First-principles data

When LuPtSi (space group Pnma) (at the r2SCAN equilibrium geometry, lattice constants ordered b < a < c) is calculated with r2SCAN with spin–orbit coupling + Boltzmann transport with a constant mean free path (remark: not checked against measurements), the transverse Lorentz-force magnetoresistance Δρ/ρ (mean over three axes, B × MFP = 100 T nm) is 2.9 %, the transverse Lorentz-force magnetoresistance Δρ/ρ (mean over three axes, B × MFP = 1000 T nm) is 76 %, the longitudinal orbital magnetoresistance Δρ/ρ at Bℓ = 100 T nm, averaged over three axes is 1.0 % and the longitudinal orbital magnetoresistance Δρ/ρ at Bℓ = 1000 T nm, averaged over three axes is 18 %. When an O atom (bonded to 2 In and 2 Zn; 3.19 Å from the defect) at an O vacancy holding one H (charge +1; as H on metal; the missing O was bonded to 2 In and 1 Zn; nearest metals Zn at 1.8 Å, In at 2.1 Å, Zn at 2.7 Å, In at 2.7 Å and Zn at 2.9 Å) in amorphous In-Zn-O with In:Zn = 1:3 is calculated with LAK on r2SCAN geometries (remark: such values missed their lab check; a learned potential made the glass; includes a lasting rearrangement of the glass; the sign means little, as η is near 1), the ¹⁷O QCC (C_Q) is 1.60 MHz.